Crystal	Space group	Method	Result
hexagonal BaGeSb	P-6m2	r2SCAN+rVV10	Ge–Sb nearest-neighbor distance 2.81 Å; Ba–Ge nearest-neighbor distance 3.69 Å
Cs2NpPuSe4	P2/m	r2SCAN+rVV10	Np–Se nearest-neighbor distance 2.95 Å; Pu–Se nearest-neighbor distance 2.95 Å; Cs–Se nearest-neighbor distance 3.59 Å